Calculated properties

We ran r2SCAN on HSE06 geometries on an antimony-on-aluminum substitution (SbAl) in α-Al2O3 (charge -3, spin 1/2, about C1 symmetry, nucleus: Sb with 3 O at 2.12 to 2.34 Å, part of the defect and with the most spin) (remark: this charge is never the stable one) and found that its CQ(¹²¹Sb) is 1240 MHz and its N↑ − N↓ in the atom's Voronoi cell is 0.409 electrons.
When Sb on Si's site in Si2N2O in Cmc21 (charge 0, spin 1/2, about C1 symmetry, nucleus: Sb with 1 O at 1.98 Å and 3 N at 1.99 to 2.02 Å, part of the defect and with the most spin) is calculated with HSE06 hybrid DFT, the CQ(¹²¹Sb) is 178 MHz, the η_EFG is 0.88, the N↑ − N↓ in the atom's Voronoi cell is 0.380 electrons, the integrated s spin density inside the atomic PAW sphere is 0.195 electrons, the l = 1 component of the spin population in the atom's PAW sphere is 0.074 electrons and the Nd↑ − Nd↓ in the atom's PAW sphere is 0.025 electrons.